Simulation summary

* Si-doped InSb (F-43m, 4.5×10²⁰ cm⁻³, 3.12% of In sites substituted), periodic impurity array (q = 0), undoped r2SCAN+rVV10 latt. params., w/o SOC: r2SCAN (remark: the same calculation in HSE06 missed its lab check) ΔE<sub>BM</sub> (pristine host, rigid-band model, equal electron density) 1.016 eV, Drude effective mass of the dopant-free host with as many conduction electrons, modelled with rigid bands 0.181 m₀, ħω_p (unscreened, undoped host in the RBA, equal electron density) 1.86 eV
* Ge-doped GaSb (F-43m, 5.5×10²⁰ cm⁻³, 3.12% of Sb sites substituted), periodic impurity array (q = 0), undoped r2SCAN+rVV10 latt. params., w/o SOC: r2SCAN (remark: the same calculation in HSE06 missed its lab check) Burstein–Moss shift ΔE<sub>BM</sub> (undoped host, rigid bands, same hole concentration) 0.487 eV, optical effective mass m*<sub>opt</sub> (undoped host, rigid bands, same hole concentration) 0.320 m₀, unscreened ħω_p (undoped host, rigid bands, same hole concentration) 1.54 eV